| Formula | Space group | Case | Functional | Remark | Result |
|---|---|---|---|---|---|
| Si | Fd-3m | cleavage through a sheet of S on Si sites in the (111) plane, 1.95 S per nm² or 1 per 4 primitive cells of the plane, neutral cell, cut between atomic planes 2.36 Å apart, with S in the crystal before cleaving | DFT-r2SCAN | - | QTAIM atomic charge q(S) -1.30 e; shortest sulfur-silicon distance 2.183 angstrom; length increase ΔL perpendicular to the sheet 0.05 angstrom |
| pristine molybdenum (110) substrate | - | S atom (bonded to H and C, and to 2 Mo of the surface) of intact adsorbed MeSH, surface coverage 0.89 nm⁻² | r²SCAN on r²SCAN+rVV10 geometries | at best metastable, as a reacted form is lower | net Bader charge of the sulfur atom in the ground state -0.20 e; q$_{Bader}$(S) with the core hole (hole charge included) -0.38 e; Bader electrons gained by the adsorbate upon core-hole creation (overestimates the charge transfer) 0.77 |
| pristine cobalt (0001) substrate | - | S atom (in C2H5S; bonded to C, and to 3 Co of the surface) of reacted EtSH (split into C2H5S (on Co) and H (on Co)), surface coverage 1.19 nm⁻² | r²SCAN on r²SCAN+rVV10 geometries | other products may be lower | net Bader charge of the sulfur atom in the ground state -0.48 e; q$_{Bader}$(S) with the core hole (hole charge included) -0.42 e; Bader electrons gained by the adsorbate upon core-hole creation (overestimates the charge transfer) 0.80 |
| CuAl$_{2}$ | I4/mcm, no. 140 | S bound to the Cu vacancy, S coordinated by 5 Al and 1 Cu, one Al atom displaced from its own site onto the Cu sublattice | DFT-r2SCAN | - | QTAIM atomic charge q(S) -1.74 e; V$_{Bader}$(S) 23.0 Å^3 |